With RPBE//rev-vdW-DF2, we obtain for the reaction Al(dmap)(CH3)* → Al(CH3)* + dmap* on Al/Cu-terminated θ-CuAl2(101) (dmap: 1-dimethylamino-2-propoxide) (remark: this method puts whole depositions too far uphill) a ΔE_r (each adsorbed species calculated separately) of 0.54 eV.
With r2SCAN+rVV10//rev-vdW-DF2, we obtain for cyclo[C(CHCHO)CHCHCHCH]* → cyclo[C(CHCO)CHCHCHCH]* + H* on Rh(100) (remark: not checked against measurements) a ΔE_r (each adsorbed species calculated separately) of -0.11 eV.
With HSE06-D3(BJ)//r2SCAN+rVV10, we obtain for the reaction OH* + HCOOH → O2CH* + H2O (surface group's replacement) on hydroxylated bixbyite In2O3(111) surface with a bridging OH density of 3.4 nm⁻² (cell cross-section 1.78 nm² parallel to the surface) (remark: not checked against measurements; the product isn't quite the equation's) a reaction energy from separated reactants to separated products of -0.93 eV, a ΔE_rxn from the separated reactants to the adsorbed products, prior to desorption of -1.57 eV and an energy of desorption of the gaseous product of 0.65 eV.
With r2SCAN+rVV10, we obtain for the etch step CF4(g) → CF3 (on 1 Ru) + F (on 1 Ru), where the CF3 is held only through its F, with no bond from its C to the surface (CF4 breaking its C-F bond) on adsorbate-free RuO2(110) (simulation cell with a 1.18 nm² cross-section parallel to the surface) (remark: not checked against measurements; a far lower form of the product probably exists; r2SCAN+rVV10's magnetism here may be an artefact) a reaction energy with the separated reactants as the zero of energy of 0.94 eV.
With RPBE//r2SCAN+rVV10, we obtain for the ligand transfer F* + NbCl5 → Cl* + NbFCl4, which hands Cl to a top Al atom (originally bonded to 5 F) on (01-12) surface of α-AlF3 at its pentacoordinate site (simulation cell with a 1.92 nm² cross-section parallel to the surface) (remark: not checked against measurements; the ligand ends on another atom) a ΔE from the most strongly bound state found to the isolated products of 0.57 eV.
With rev-vdW-DF2, we obtain for MoO2I2* → MoOI2* + O* on the Mo/Si-terminated (110) surface of tetragonal MoSi2 (remark: this method puts whole depositions too far uphill) a ΔE_r (each adsorbed species calculated separately) of -0.31 eV.
Calculations on the reaction SiH2Cl* + H* → SiH2* + HCl(g) (elimination from an adsorbed fragment; the group's Cl leaves with the other site's H) at the two atoms of one dimer (Ge-SiH2Cl and Ge-H) on otherwise H-terminated Ge(001)-(2×1) (cell cross-section 2.56 nm² parallel to the surface) with ωB97M-V//r2SCAN+rVV10 (remark: not checked against measurements; the path's product lies well above the lowest) yield a reaction energy with products at infinite separation of 2.76 eV, an energy of reaction to the adsorbed products (desorption not included) of 2.53 eV and an energy of desorption of the gaseous product of 0.23 eV.
Calculations on the reaction O-H* + O-GeH3* → (O)2GeH2* + H2 (later ligand exchange; following O-H* + Ge2H6 → O-GeH3* + GeH4; the grafted Ge is bonded to one O of the surface; GeH3 = germyl) on amorphous SiO2 with 4.1 OH per nm² (1.45 nm² cell) with ωB97M-V//r2SCAN+rVV10 (remark: not checked against measurements; one patch of a glass that a learned potential made) yield an overall reaction energy to separated products, best site found of 0.12 eV.
With r2SCAN+rVV10//rev-vdW-DF2, we obtain for the reaction PtF6* + H* → PtF5* + HF* on the Pt(111) surface (remark: this method puts whole depositions too far uphill) a ΔE_r (each adsorbed species calculated separately) of -0.64 eV.
Calculations on cyclo[C(CH2CH3)(O)CHCHCHCH](ads) + O(ads) → cyclo[C(CH2CH3)(O)CHCCHCH](ads) + OH(ads) on Ir(100) with RPBE//rev-vdW-DF2 (remark: not checked against measurements) yield a ΔE_r (each adsorbed species calculated separately) of 0.32 eV.
With r2SCAN on r2SCAN+rVV10 geometries, we obtain for the reaction As-As + HF → As-F + H-As of one molecule with one As-As bond in a-As2Se3 (at one typical 2.46 Å bond, attacked As bonded to 2 Se and 1 As, leaving As bonded to 2 Se and 1 As at 88° and 105° to the bond) (remark: the same calculation in r2SCAN+rVV10 missed its lab check on reaction energies; a learned potential made the glass) a net reaction energy E_rxn (reference: molecule in vacuum and empty glass matrix, negative values favorable) of 0.60 eV.
With r2SCAN+rVV10, we obtain for the reaction O-H* + Ge(OMe)4 → O-Ge(OMe)3* + MeOH (first ligand exchange) on hydroxylated α-Al2O3(0001) slab carrying 15.3 bridging OH groups per square nanometre (calculated in a cell of 1.37 square nanometers) (remark: not checked against measurements) a reaction energy from separated reactants to separated products of -0.61 eV, a reaction energy from separated reactants to separated products at the most favorable site found of -0.85 eV, an energy of the adsorbed products relative to the separated reactants, prior to desorption of -1.36 eV and a volatile by-product desorption energy of 0.75 eV.
With HSE06-D3(BJ)//r2SCAN+rVV10, we obtain for the reaction O-H* + BCl3 → O-BCl2* + HCl (first ligand exchange) on hydroxylated monoclinic-phase HfO2(-111) at 2.3 terminal OH, 2.3 bridging OH and 2.3 H2O per nm² (calculated in a cell of 1.31 square nanometers) (remark: not checked against measurements) a reaction energy from separated reactants to separated products at the most favorable site found of -1.84 eV.
With optB88-vdW//rev-vdW-DF2, we obtain for the reaction Ru(C2H5)Cp(CO)2* + O* → Ru(cyclo[CCHCHCHCH])(C2H5)(CO)2* + OH* on Ru(10-11) (remark: this method puts whole depositions too far uphill; a ligand is bound by another atom than usual; an adsorbate's ring lies on the surface, and has nearly left its metal) a ΔE_r (each adsorbed species calculated separately) of -0.95 eV.
Calculations on the reaction SiFI3* → SiFI2* + I* on Si-terminated Mo5Si3(110) with r2SCAN+rVV10//rev-vdW-DF2 (remark: not checked against measurements) yield a ΔE_r (each adsorbed species calculated separately) of -2.01 eV.
With RPBE//rev-vdW-DF2, we obtain for Co(CH2CHCH2)(CO)3* → Co(CO)3* + CH2CHCH2* on Co(0001) (remark: this method puts whole depositions too far uphill; a ligand is bound by another atom than usual) a ΔE_r (each adsorbed species calculated separately) of -0.43 eV.
Calculations on the CHCC* → CCC* + H* step on Al-terminated D0₂₃-ZrAl3(110) with r2SCAN+rVV10//rev-vdW-DF2 (remark: not checked against measurements) yield a ΔE_r (each adsorbed species calculated separately) of -0.30 eV.
Calculations on the reaction N2H4* + I* → NH2NH* + HI* on Mo(321) precovered with 5.4 I per nm² (1.11 nm² cell) with RPBE//rev-vdW-DF2 (remark: not checked against measurements; the layer rearranges into a higher form than its reference, and a lower one may exist) yield a ΔE_r (each adsorbed species calculated separately) of 0.60 eV.
Calculations on the reaction Si2H6(g) → SiH3* + SiH3* (dissociative adsorption; SiH3 goes to the N rest atom and SiH3 to the Al adatom) at an adatom and the nearest rest atom (bare Al and bare N) on clean AlN(000-1)-2×2 with Al adatoms (1.00 nm² cell) with ωB97M-V//r2SCAN+rVV10 (remark: not checked against measurements) yield a reaction energy with the separated reactants as the zero of energy, to the product of -3.46 eV.
Calculations on the etch step (*GeI)(*Si)2SiI → (*Si)2SiI2 + *Ge (I moving from its neighbour; once the site has reacted with 1 I2) on adsorbate-free Si0.5Ge0.5(100)-p(2×2) (buckled dimers) (computational cell spanning 1.22 nm² in the surface plane) with RPBE//r2SCAN+rVV10 (remark: not checked against measurements; one random arrangement of the alloy; other bonds change too) yield a reaction energy (to the product, at the best site found) of 2.82 eV.
Calculations on the reaction Ru(chd)* → Ru* + chd* on Al/Ru-terminated RuAl(110) (chd: 1,3-cyclohexadiene) with r2SCAN+rVV10//rev-vdW-DF2 (remark: this method puts whole depositions too far uphill; the slab's lower magnetic state isn't used) yield a ΔE_r (each adsorbed species calculated separately) of 0.31 eV.
With r2SCAN+rVV10, we obtain for the reaction H* + H* → H2(g) (recombinative desorption) at two bonded surface atoms (B-H and N-H) on otherwise clean GaN(10-10) (1.32 nm² cell) (remark: not checked against measurements) a reaction energy with products at infinite separation of 0.78 eV, an energy of reaction to the adsorbed products (desorption not included) of 0.69 eV and an energy of desorption of the gaseous product of 0.09 eV.
Calculations on SiH3Cl* → SiH3* + Cl* on Si-precovered Co/Si-terminated CoSi(100) (13.7 Si/nm²) (1.17 nm² of surface per periodic cell) with optB88-vdW//rev-vdW-DF2 (remark: not checked against measurements) yield a ΔE_r (each adsorbed species calculated separately) of -1.13 eV.
Calculations on the reaction SiH3* + H* → SiH4(g) (recombinative desorption) at two neighbouring top atoms (Ga-SiH3 and Ga-H) on H-passivated GaN(0001), except at the reaction site (θ(H) = 3/4, in-plane cell area 1.05 nm²) with HSE06-D3(BJ)//r2SCAN+rVV10 (remark: not checked against measurements; the surface rearranged as it relaxed) yield a reaction energy with products at infinite separation of 2.85 eV, an energy of reaction to the adsorbed products (desorption not included) of 2.31 eV and an energy of desorption of the gaseous product of 0.54 eV.
Calculations on the reaction Si-O + H2 → Si-H + H-O of one molecule with one Si-O bond in a-MgSiO3 (mean from a sample of 3 typical bonds) with PBE0-D3(BJ) on r2SCAN+rVV10 geometries (remark: the same calculation in r2SCAN+rVV10 missed its lab check on reaction energies; a learned potential made the glass; the search is unsure in glasses with a metal) yield a net reaction energy E_rxn (reference: molecule in vacuum and empty glass matrix, negative values favorable) of 1.59 eV.
Calculations on the reaction PH2* + H* → PH* + H2(g) (elimination from an adsorbed fragment; the group's H leaves with the other site's H, and its P atom bonds to that site) at two bonded surface atoms (In-PH2 and As-H) on otherwise clean InAs(110) surface (cell cross-section 1.57 nm² parallel to the surface) with rev-vdW-DF2//r2SCAN+rVV10 (remark: not checked against measurements; the surface rearranged as it relaxed) yield a reaction energy with products at infinite separation of 0.64 eV, an energy of reaction to the adsorbed products (desorption not included) of 0.58 eV and an energy of desorption of the gaseous product of 0.06 eV.
With optB88-vdW//rev-vdW-DF2, we obtain for SiFCH3* → SiCH3* + F* on Si/Ti-terminated Ti5Si3(0001) (remark: not checked against measurements; the program warned about an electronic state) a ΔE_r (each adsorbed species calculated separately) of -0.88 eV.
With optB88-vdW//rev-vdW-DF2, we obtain for the decomposition of SiF2I2* into SiFI2* and F* over Ni/Si-terminated NiSi(010) (lattice constants ordered b < a < c) (remark: not checked against measurements) a ΔE_r (each adsorbed species calculated separately) of -1.18 eV.
With RPBE//rev-vdW-DF2, we obtain for the reaction cyclo[C(CH2CH3)CH2CH2CH2CH2]* → cyclo[C(CH2CH3)CH2CH2CH2CH]* + H* on Al-terminated NiAl(100) (remark: not checked against measurements) a ΔE_r (each adsorbed species calculated separately) of -0.37 eV.
Calculations on AlH(CH3)2* + NiCl2* -> AlH(CH3)2Cl* + NiCl* on Al-terminated Ni2Al3 (10-11) with rev-vdW-DF2 (remark: this method puts whole depositions too far uphill) yield a ΔE_r (each adsorbed species calculated separately) of -0.09 eV.
Calculations on the reaction Hf(CH2)(CH3)* → Hf(CH3)* + CH2* on Si-terminated HfSi(210) (axes b < c < a) with RPBE//rev-vdW-DF2 (remark: this method puts whole depositions too far uphill) yield a ΔE_r (each adsorbed species calculated separately) of 0.43 eV.
Calculations on the reaction N-SiCl3* + NH2 → N-SiCl2(NH2)* + Cl (ligand's substitution by a radical; following N-H* + SiCl4 → N-SiCl3* + HCl; the grafted Si is bonded to one NH of the surface) on β-Si3N4(0001) with 6.0 NH2 and 6.0 NH per nm² (1.50 nm² cell) with HSE06-D3(BJ)//r2SCAN+rVV10 (remark: not checked against measurements) yield a reaction energy from separated reactants to separated products of 0.08 eV and a reaction energy at the most stable site found, from separated reactants to separated products of 0.02 eV.